Computed values

an index that was given by hand gives A15 Mo<sub>3</sub>Ge (Pm-3n) (gap: HSE06) (remark: with an index that was given by hand) a mask's best-focus shift between two pitches of 5.4 nm, a thickness giving an optical density (OD) of 3 at a wavelength of 193 nm of 51 nm, a contrast for dense lines and spaces on the mask of 95.7 %, an index of refraction of the film at 193 nm of 2.00 and an imaginary part of the film's refractive index at 193 nm of 2.07.
Meep, on r2SCAN predicts that MnIrSn (Cmcm) (gap: HSE06) has a mask's best-focus shift between two pitches of 7.2 nm and a contrast for dense lines and spaces on the mask of 94.3 %.
Meep, on r2SCAN+rVV10 gives YPt<sub>2</sub>CdBi<sub>2</sub> (I-42d) (gap: HSE06) a mask's best-focus shift between two pitches of 8.7 nm and a contrast for dense lines and spaces on the mask of 93.3 %.
Meep, on r2SCAN predicts that BaRe2Os2Si4 (C2/m) (gap: HSE06) has a mask's best-focus shift between two pitches of 6.3 nm and a contrast for dense lines and spaces on the mask of 96.1 %.
Meep, on r2SCAN+rVV10 predicts that Ta5Se8 (C2/m) (gap: HSE06) has a mask's best-focus shift between two pitches of 5.5 nm and a contrast for dense lines and spaces on the mask of 96.4 %.
Meep, on r2SCAN predicts that tetragonal lanthanum dicarbide (I4/mmm) (gap: HSE06) has a mask's best-focus shift between two pitches of 14.0 nm and a contrast for dense lines and spaces on the mask of 100 %.
Meep, on r2SCAN with the gap of HSE06 predicts that Ba<sub>2</sub>BiAlTe<sub>3</sub>Se<sub>2</sub> (Pnma) (gap: HSE06) has a mask's best-focus shift between two pitches of 7.5 nm and a contrast for dense lines and spaces on the mask of 95.2 %.
Meep, on r2SCAN with the gap of HSE06 predicts that GeSeS (P2<sub>1</sub>/c) (gap: HSE06) has a mask's best-focus shift between two pitches of 7.8 nm and a contrast for dense lines and spaces on the mask of 99.5 %.
Meep, on PBEsol predicts that Ta<sub>2</sub>IrAl<sub>3</sub> (P6<sub>3</sub>/mmc) (gap: HSE06) has a mask's best-focus shift between two pitches of 5.7 nm and a contrast for dense lines and spaces on the mask of 95.5 %.
Meep, on r2SCAN gives C40 niobium disilicide (P6<sub>2</sub>22) (gap: HSE06) a mask's best-focus shift between two pitches of 7.7 nm and a contrast for dense lines and spaces on the mask of 91.6 %.
an index that was given by hand predicts that LaIrSi<sub>3</sub> (I4mm) (gap: HSE06) (remark: with an index that was given by hand) has a mask's best-focus shift between two pitches of 14.5 nm, a thickness giving an optical density (OD) of 3 at a wavelength of 193 nm of 48 nm, a contrast for dense lines and spaces on the mask of 91.9 %, an index of refraction of the film at 193 nm of 0.90 and an imaginary part of the film's refractive index at 193 nm of 2.34.
an index that was given by hand predicts that FeAl3Si2 (Pbcn) (gap: HSE06) (remark: with an index that was given by hand) has a mask's best-focus shift between two pitches of 6.1 nm, a thickness giving an optical density (OD) of 3 at a wavelength of 193 nm of 46 nm, a contrast for dense lines and spaces on the mask of 94.9 %, an index of refraction of the film at 193 nm of 2.00 and an imaginary part of the film's refractive index at 193 nm of 2.30.
Meep, on PBEsol predicts that W<sub>4</sub>FeB<sub>4</sub> (C2/m) (gap: HSE06) has a mask's best-focus shift between two pitches of 5.4 nm and a contrast for dense lines and spaces on the mask of 94.5 %.
Meep, on r2SCAN+rVV10 with the gap of HSE06 predicts that BaBi<sub>2</sub>O<sub>4</sub> (C2/m) (gap: HSE06) has a mask's best-focus shift between two pitches of 9.9 nm and a contrast for dense lines and spaces on the mask of 100 %.
an index that was given by hand predicts that Hf<sub>2</sub>InB<sub>2</sub> (P-6m2) (gap: HSE06) (remark: with an index that was given by hand) has a mask's best-focus shift between two pitches of 13.3 nm, a thickness giving an optical density (OD) of 3 at a wavelength of 193 nm of 59 nm, a contrast for dense lines and spaces on the mask of 92.9 %, an index of refraction of the film at 193 nm of 1.02 and an imaginary part of the film's refractive index at 193 nm of 1.92.
Meep, on r2SCAN gives Mo<sub>4</sub>Al<sub>3</sub>Ge<sub>5</sub> (P1) (gap: HSE06) a mask's best-focus shift between two pitches of 6.9 nm and a contrast for dense lines and spaces on the mask of 91.6 %.
Meep, on PBEsol predicts that Lu<sub>2</sub>Ir<sub>5</sub>InB<sub>2</sub> (P4/mbm) (gap: HSE06) has a mask's best-focus shift between two pitches of 4.9 nm and a contrast for dense lines and spaces on the mask of 96.4 %.
Meep, on r2SCAN with the gap of HSE06 gives MgPdO3 (R-3) (gap: HSE06) a mask's best-focus shift between two pitches of 9.8 nm and a contrast for dense lines and spaces on the mask of 92.4 %.
Meep, on r2SCAN with the gap of HSE06 gives Ba<sub>9</sub>Pb<sub>16</sub>Zr<sub>6</sub>Ti<sub>2</sub>O<sub>25</sub>Se<sub>2</sub>S<sub>14</sub> (Fmm2) (gap: HSE06) a mask's best-focus shift between two pitches of 6.8 nm and a contrast for dense lines and spaces on the mask of 98.2 %.
Meep, on r2SCAN+rVV10 predicts that Hg<sub>3</sub>TaW<sub>2</sub>S<sub>6</sub> (Amm2) (gap: HSE06) has a mask's best-focus shift between two pitches of 5.5 nm and a contrast for dense lines and spaces on the mask of 96.7 %.
Meep, on r2SCAN gives LaPtO (Cmcm) (gap: HSE06) a mask's best-focus shift between two pitches of 6.0 nm and a contrast for dense lines and spaces on the mask of 98.6 %.
Meep, on r2SCAN+D4 with the gap of HSE06 gives La<sub>2</sub>HPO<sub>2</sub> (Cmcm) (gap: HSE06) a mask's best-focus shift between two pitches of 13.8 nm and a contrast for dense lines and spaces on the mask of 99.8 %.
Meep, on r2SCAN+rVV10 with the gap of HSE06 predicts that Li8InGa7Te16 (P-4) (gap: HSE06) has a mask's best-focus shift between two pitches of 5.8 nm and a contrast for dense lines and spaces on the mask of 95.6 %.
Meep, on r2SCAN with the gap of HSE06 gives ZnAs<sub>2</sub>Cl<sub>2</sub> (R-3m) (gap: HSE06) a mask's best-focus shift between two pitches of 8.7 nm and a contrast for dense lines and spaces on the mask of 99.9 %.
Meep, on r2SCAN+rVV10 gives Al<sub>5</sub>Se<sub>8</sub> (P-4) (gap: HSE06) a mask's best-focus shift between two pitches of 5.7 nm and a contrast for dense lines and spaces on the mask of 97.5 %.
Meep, on r2SCAN gives W3MoAl4B4 (Pmm2) (gap: HSE06) a mask's best-focus shift between two pitches of 6.2 nm and a contrast for dense lines and spaces on the mask of 92.7 %.
Meep, on r2SCAN with the gap of HSE06 predicts that Ba<sub>2</sub>Fe<sub>4</sub>OS<sub>5</sub> (Pmc2<sub>1</sub>) (gap: HSE06) has a mask's best-focus shift between two pitches of 10.4 nm and a contrast for dense lines and spaces on the mask of 100 %.
Meep, on r2SCAN gives W<sub>5</sub>Mo<sub>4</sub>Re<sub>3</sub>C<sub>12</sub> (Amm2) (gap: HSE06) a mask's best-focus shift between two pitches of 6.2 nm and a contrast for dense lines and spaces on the mask of 97.8 %.
an index that was given by hand predicts that tungsten aluminum boride MAB phase (gap: HSE06) (remark: with an index that was given by hand) has a mask's best-focus shift between two pitches of 13.8 nm, a thickness giving an optical density (OD) of 3 at a wavelength of 193 nm of 37 nm, a contrast for dense lines and spaces on the mask of 90.4 %, an index of refraction of the film at 193 nm of 0.98 and an imaginary part of the film's refractive index at 193 nm of 3.00.
an index that was given by hand predicts that Nb<sub>5</sub>GeSb<sub>2</sub> (I4/mcm) (gap: HSE06) (remark: with an index that was given by hand) has a mask's best-focus shift between two pitches of 4.9 nm, a thickness giving an optical density (OD) of 3 at a wavelength of 193 nm of 43 nm, a contrast for dense lines and spaces on the mask of 95.4 %, an index of refraction of the film at 193 nm of 2.35 and an imaginary part of the film's refractive index at 193 nm of 2.42.
Meep, on r2SCAN predicts that MoFe<sub>2</sub>B<sub>2</sub> (P4/mbm) (gap: HSE06) has a mask's best-focus shift between two pitches of 5.8 nm and a contrast for dense lines and spaces on the mask of 94.9 %.
Meep, on r2SCAN gives Pb<sub>2</sub>LaCu<sub>3</sub>O<sub>7</sub> (Pmmm) (gap: HSE06) a mask's best-focus shift between two pitches of 6.0 nm and a contrast for dense lines and spaces on the mask of 98.9 %.